DFT results

Calculations on Ta<sub>5</sub>NbN<sub>6</sub>(10-10) (space group P-62m) (9.0 Å thick layer) with r2SCAN yield an average nearest-neighbour interatomic distance of 2.025 Å, a vertical distance between the film's topmost and bottommost nuclei of 8.242 Å and a minimum nearest-neighbour distance of 1.932 Å.

Calculations on Ta<sub>3</sub>Mo<sub>3</sub>N<sub>4</sub>(110) (space group P4mm) (8.6 Å thick layer) with PBE yield an average nearest-neighbour interatomic distance of 2.099 Å, a vertical distance between the film's topmost and bottommost nuclei of 6.848 Å and a minimum nearest-neighbour distance of 2.020 Å.

With PBEsol, we obtain for MgCdZn<sub>3</sub>S<sub>5</sub>(11-20) (space group R3m) (7.8 Å thick layer) an average nearest-neighbour interatomic distance of 2.305 Å, a vertical distance between the film's topmost and bottommost nuclei of 6.661 Å and a minimum nearest-neighbour distance of 2.236 Å.

With rev-vdW-DF2, we obtain for a sheet of stannous oxide (SnO) (space group Pmn2<sub>1</sub>) (3 monolayers) an average nearest-neighbour interatomic distance of 2.148 Å, a thickness t measured between outermost atomic centres of 14.50 Å and an average interlayer spacing of 5.904 Å.

With PBEsol, we obtain for the (110) surface of BeSnP2 (space group I-42d) (3.8 Å film) an average nearest-neighbour interatomic distance of 2.190 Å, a vertical distance between the film's topmost and bottommost nuclei of 2.374 Å and a minimum nearest-neighbour distance of 2.090 Å.

With PBEsol, we obtain for a (110) film of NiAl (about 8 Å thick, with Ti for the outermost Al) an average nearest-neighbour interatomic distance of 2.456 Å, a thickness t measured between outermost atomic centres of 6.459 Å and a nearest-neighbour distance from a substitution site to the rest of the slab of 2.500 Å.

Calculations on Ga<sub>2</sub>CO(11-20) (space group P3m1) (5.0 Å thick layer) with PBEsol yield an average nearest-neighbour interatomic distance of 1.917 Å, a vertical distance between the film's topmost and bottommost nuclei of 3.621 Å and a minimum nearest-neighbour distance of 1.892 Å.

Calculations on the (11-20) face of thallium bismuth disulfide (TlBiS<sub>2</sub>) (space group R-3m) (4.2 Å thick layer) with PBE yield an average nearest-neighbour interatomic distance of 2.694 Å, a vertical distance between the film's topmost and bottommost nuclei of 2.457 Å and a minimum nearest-neighbour distance of 2.561 Å.

With PBEsol, we obtain for the (100) face of hafnium disilicide (HfSi<sub>2</sub>) (space group Fddd) (3.8 Å thick layer) an average nearest-neighbour interatomic distance of 2.515 Å, a vertical distance between the film's topmost and bottommost nuclei of 2.354 Å and a minimum nearest-neighbour distance of 2.463 Å.

With PBEsol, we obtain for WTiO<sub>4</sub>(100) (space group Pmma) (3.9 Å thick layer) an average nearest-neighbour interatomic distance of 1.848 Å, a vertical distance between the film's topmost and bottommost nuclei of 2.663 Å and a minimum nearest-neighbour distance of 1.752 Å.

With r2SCAN+D3(BJ), we obtain for a sheet of CdZnCl<sub>2</sub>Br<sub>2</sub> (space group Cm) (2 monolayers) an average nearest-neighbour interatomic distance of 2.553 Å, a thickness t measured between outermost atomic centres of 9.239 Å and an average interlayer spacing of 6.124 Å.

Calculations on beta-Bi<sub>2</sub>Pd(100) (5.0 Å thick layer) with PBE yield an average nearest-neighbour interatomic distance of 2.895 Å, a vertical distance between the film's topmost and bottommost nuclei of 2.992 Å and a minimum nearest-neighbour distance of 2.835 Å.

Calculations on LaCu<sub>2</sub>Si<sub>2</sub>(100) (space group I4/mmm) (4.1 Å thick layer) with PBEsol yield an average nearest-neighbour interatomic distance of 2.473 Å, a vertical distance between the film's topmost and bottommost nuclei of 2.116 Å and a minimum nearest-neighbour distance of 2.343 Å.

With PBE, we obtain for Ti<sub>2</sub>NbN<sub>3</sub>(001) (space group I4/mmm) (12.9 Å thick layer) an average nearest-neighbour interatomic distance of 2.089 Å, a vertical distance between the film's topmost and bottommost nuclei of 10.92 Å and a minimum nearest-neighbour distance of 2.008 Å.

With PBEsol, we obtain for the (001) surface of FeB-type TiSi (space group Pnma) (9.9 Å film) an average nearest-neighbour interatomic distance of 2.449 Å, a vertical distance between the film's topmost and bottommost nuclei of 9.121 Å and a minimum nearest-neighbour distance of 2.368 Å.

Calculations on Na<sub>2</sub>Pt(10-10) (space group P6<sub>3</sub>/mmc) (16.9 Å thick layer) with PBEsol yield an average nearest-neighbour interatomic distance of 2.774 Å, a vertical distance between the film's topmost and bottommost nuclei of 19.92 Å and a minimum nearest-neighbour distance of 2.689 Å.